Simulation summary

antimony diffusion via the Si¹⁺-O-Sn route with tin substituted for Si⁴⁺ in model A of the Si(110)/SiO2 interface (across path 34, Si-O-Si bond angle 164°) at a strain of +0.7% | r²SCAN (VASP, on a learned potential's structure, spin orbit: False) | formation energy (reference: atom in c-Si): 2.69 eV | energy difference for the hop (final minus initial): -1.74 eV
lead atom hopping via Si⁰–Sn–O, where tin takes the place of Si³⁺, in model A of the +4.2%-strained Si(001)–SiO2 interface (entry no. 5, Si–Si distance 2.33 Å, Si–O–Si angle 131°) | PET-MAD (a learned potential) | formation energy (reference: atom in c-Si): 2.72 eV | energy difference for the hop (final minus initial): -1.74 eV
Si diffusion via the O–Si⁴⁺–O path at the -5.0%-strained SiO2/Si(001) interface (model A, hop around site 3, ∠Si–O–Si = 124° and 162°) | PET-MAD (a learned potential) | formation energy (reference: atom in c-Si): 4.31 eV | energy difference for the hop (final minus initial): 0.500 eV
O/Ir(111) system after a total O2 exposure of 30 L at T = 300 K | PET-MAD (a learned potential) | adsorption energy E_ads of the final O adatoms: -2.13 eV | adsorption energy averaged over all adsorbed O atoms: -2.44 eV